Simulation summary

[r2SCAN+rVV10] monoclinic C10H6ClNO2 in #14: nearest neighbours (C–H) = 1.08 Å, nearest neighbours (C–O) = 1.22 Å, nearest neighbours (C–N) = 1.32 Å, nearest neighbours (C–C) = 1.36 Å, nearest neighbours (C–Cl) = 1.74 Å
[r²SCAN] MgPd3 in I4/mmm: nearest neighbours (Mg–Pd) = 2.77 Å, nearest neighbours (Pd–Pd) = 2.77 Å
[r²SCAN] monoclinic Pt3Pd2B2 in #12: nearest neighbours (Pt–B) = 2.12 Å, nearest neighbours (Pd–B) = 2.14 Å
[r²SCAN] Fe5Sn in Cmmm: nearest neighbours (Fe–Fe) = 2.46 Å, nearest neighbours (Fe–Sn) = 2.63 Å
[r2SCAN+rVV10] monoclinic InZnKBr4 in #11: nearest neighbours (Zn–Br) = 2.38 Å, nearest neighbours (K–Br) = 3.24 Å, nearest neighbours (In–Br) = 3.27 Å
[r²SCAN] monoclinic V2KRb2CsO7 in #12: nearest neighbours (V–O) = 1.68 Å, nearest neighbours (K–O) = 2.65 Å, nearest neighbours (Rb–O) = 2.85 Å, nearest neighbours (Cs–O) = 2.88 Å
[r²SCAN] tetragonal Al4ZnBa2Ge3 in #115: nearest neighbours (Al–Ge) = 2.65 Å, nearest neighbours (Zn–Al) = 2.65 Å, nearest neighbours (Ba–Zn) = 3.43 Å
[r²SCAN] orthorhombic Ni5Co3 in #25: nearest neighbours (Co–Co) = 2.44 Å, nearest neighbours (Co–Ni) = 2.45 Å, nearest neighbours (Ni–Ni) = 2.45 Å